Ru (P63/mmc), randomly placed Si atoms on Ru sites, 12.0 per 100 lattice sites | GGA-PBEsol | smallest nearest-neighbour separation between silicon atoms 2.67 Å | closest Si···Ru contact 2.36 Å | smallest nearest-neighbour separation between ruthenium atoms 2.54 Å
TiC (Fm-3m), randomly placed Si atoms on Ti sites, 2.9 per 100 lattice sites, or 6% of the Ti sites | GGA-PBEsol | smallest nearest-neighbour separation between silicon atoms 3.02 Å | closest Si···Ti contact 2.98 Å | closest Si···C contact 2.06 Å | smallest nearest-neighbour separation between titanium atoms 2.99 Å | closest Ti···C contact 2.13 Å | smallest nearest-neighbour separation between carbon atoms 2.80 Å
amorphous phase of Mo48Si12C40, melt-quenched | GGA-PBEsol (remark: some light atoms bonded to each other; a learned potential made the glass) | min. Si–Si NN distance 2.28 Å | smallest distance between silicon and carbon atoms 1.81 Å | smallest distance between silicon and molybdenum atoms 2.39 Å | min. C–C NN distance 1.34 Å | smallest distance between carbon and molybdenum atoms 1.94 Å | min. Mo–Mo NN distance 2.47 Å
amorphous phase of Ni2Si, melt-quenched | GGA-PBEsol (remark: a learned potential made the glass) | min. Si–Si NN distance 2.41 Å | smallest distance between silicon and nickel atoms 2.15 Å | min. Ni–Ni NN distance 2.32 Å
cubic RuSi (Pm-3m, cubic), random vacancies on the Si sublattice, 11.8 per 100 lattice sites, or 24% of the Si sites | GGA-PBEsol | smallest nearest-neighbour separation between silicon atoms 2.62 Å | closest Si···Ru contact 2.33 Å | smallest nearest-neighbour separation between ruthenium atoms 2.39 Å
cubic Cr3Si (Pm-3n, cubic), random vacancies on the Si sublattice, 6.2 per 100 lattice sites, or 25% of the Si sites | GGA-PBEsol | smallest nearest-neighbour separation between silicon atoms 3.74 Å | closest Si···Cr contact 2.44 Å | smallest nearest-neighbour separation between chromium atoms 2.09 Å
cubic W (Im-3m, cubic), randomly distributed Si_W substitutional defects, 6.0 per 100 lattice sites | GGA-PBEsol | smallest nearest-neighbour separation between silicon atoms 2.78 Å | closest Si···W contact 2.63 Å | smallest nearest-neighbour separation between tungsten atoms 2.65 Å
IrSi (Pnma), randomly placed Si vacancies, 3.0 per 100 lattice sites, or 6% of the Si sites | GGA-PBEsol (remark: a cell changed shape, which a film might not allow) | smallest nearest-neighbour separation between silicon atoms 2.54 Å | closest Si···Ir contact 2.31 Å | smallest nearest-neighbour separation between iridium atoms 2.79 Å